{"compound": "Ba2SnMo2N4", "space_group": "P-1", "method": "DFT-r2SCAN", "remark": "the magnetic order is undecided", "largest atom-resolved magnetic moment [μ_B]": 0.19, "J_s [T]": 0.03, "absolute value of the spin polarization at E_F [%]": 32, "ferromagnetic stabilization energy relative to the lowest competing magnetic order [meV per magnetic atom]": 1}